CdHg4SeTe4 [Imm2] was studied in PET-OMAD-S (machine-learned potential), where its bulk modulus equals 42 GPa. Rh7Au [Fm-3m] was studied in GFN1-xTB (tight binding), where its bulk modulus equals 183 GPa. Within r²SCAN+rVV10, Ta2VSnSe8 [P3m1] (-3% uniaxial deformation along [11-20]) is found to have a density of states within about 0.4 eV of the Fermi level of 0.411 states/eV per atom, a spin polarisation near the Fermi level of 30.11 %, a largest spin moment on one atom of 1.457 μB, an energy relative to the unstrained cell of 7.220 meV/atom and a uniaxial stress, positive in tension of -3.595 GPa. KSnBi [P6_3mc] was studied in PBEsol, where its shear modulus (Hill average) equals 12.11 GPa, its Young's modulus (Hill average) equals 30.51 GPa, its elastic constant C11 equals 42.48 GPa, its elastic constant C12 equals 16.56 GPa, its elastic constant C13 equals 12.82 GPa and its elastic constant C33 equals 27.12 GPa.